At the PET-MAD-S 1.6 (machine-learned potential) level, Bi2In2AuAg3Sn2 (space group P3m1) (remark: doubtful: the cell and its end members may not have kept one structure) shows an E_mix (ref. SnAu2InBi and SnAg2InBi, both P3m1) of 90.10 meV per atom.

According to r2SCAN, Bi2In2Au3AgSn2 (space group P3m1) (remark: doubtful: the cell and its end members may not have kept one structure) has an E_mix (ref. SnAu2InBi and SnAg2InBi, both P3m1) of -0.364 meV per atom.

At the HSE06 level, SnAgAuInBi (space group P3m1) (remark: doubtful: it includes the strain energy of another functional's geometry) shows an E_mix (ref. SnAu2InBi and SnAg2InBi, both P3m1) of 73.59 meV per atom.